DFT results

SiHI2* on Ni/Si-terminated NiSi(111) bearing 0.6 pre-adsorbed 1,4-diisopropyl-1,4-diazabutadiene (iPr-dad) molecules per nm² (1.54 nm² cell, iPr-dad: 1,4-diisopropyl-1,4-diazabutadiene) was studied in r2SCAN+rVV10//rev-vdW-DF2 (remark: the same calculation in rev-vdW-DF2 missed its lab check on clean surfaces; an adsorbed state may be short-lived; the clean surface's cell may differ in width), where its coverage-induced change in adsorption energy from the clean surface (positive if weaker) equals -0.01 eV.

Within r2SCAN meta-GGA, an O atom (bonded to 1 Ga and 3 Zn; 3.17 Å from the defect) at an O vacancy (charge +2; the missing O was bonded to 2 Ga and 1 Zn; nearest metals Ga at 2.0 Å, Ga at 2.1 Å, Zn at 2.5 Å, Ga at 3.3 Å and Ga at 3.4 Å) in amorphous gallium-zinc oxide (1:1 Ga:Zn) (remark: such values missed their lab check; a learned potential made the glass) is found to have a ¹⁷O quadrupolar coupling constant C_Q of -3.62 MHz and a η_Q of 0.39.